## Tl2PbO2 (Cm)
rev-vdW-DF2 results
formation enthalpy: -0.80 eV per atom

## Cs2LuGaO4 (010) (Cc)
r²SCAN results
specific surface energy: 0.83 J/m^2

## HfGe2 (Fddd), (001) surface
r²SCAN results
E_vac − EF: 3.65 eV

## Ti4TaN5 (I4/m), (001) surface
r²SCAN results
specific surface energy: 1.46 J/m^2